First-principles data

When Ga2Ba3O6 (No. 139) (gap: HSE06, wavelength: 589, thickness: 500) is calculated with r2SCAN with independent particles and HSE06's gap, the spread of the onset of absorption between polarisations is 0.40 eV, the absorption coefficient at 589 nm is 0.00 per μm, the limiting solar efficiency of a film 500 nm thick is 3.7 % and the electronic permittivity by independent particles is 3.93.
When MoGa2O6 (No. 136) (gap: HSE06, wavelength: 589, thickness: 500) is calculated with r2SCAN with independent particles and HSE06's gap, the spread of the onset of absorption between polarisations is 0.34 eV, the absorption coefficient at 589 nm is 0.00 per μm, the limiting solar efficiency of a film 500 nm thick is 4.8 % and the electronic permittivity by independent particles is 5.76.
We ran r2SCAN with independent particles and HSE06's gap on Hg3Cd8SnS12 (P1) (gap: HSE06, wavelength: 589, thickness: 500) and found that its spread of the onset of absorption between polarisations is 0.01 eV, its absorption coefficient at 589 nm is 4.01 per μm, its limiting solar efficiency of a film 500 nm thick is 21.0 % and its electronic permittivity by independent particles is 6.34.
We ran r2SCAN with independent particles and HSE06's gap on Sc4Ba3O9 (No. 148) (gap: HSE06, wavelength: 589, thickness: 500) and found that its spread of the onset of absorption between polarisations is 0.05 eV, its absorption coefficient at 589 nm is 0.00 per μm, its limiting solar efficiency of a film 500 nm thick is 0.0 %, its electronic permittivity by independent particles is 4.02 and its Abbe number is 36.6.